{"formula": "Pt diffusion along the Σ5 (210)[001] symmetric tilt grain boundary in fcc Cu", "xc": "RPBE", "remark": "the same calculation in r2SCAN missed its lab check", "sum of migration energy along [001] and any defect formation energy [eV]": 0.98, "sum of migration energy along [1-20] and any defect formation energy [eV]": 1.04, "activation energy in the easiest direction minus the bulk value [eV]": -1.07, "lowest grain-boundary diffusion activation energy relative to bulk, including the segregation energy [eV]": -1.28}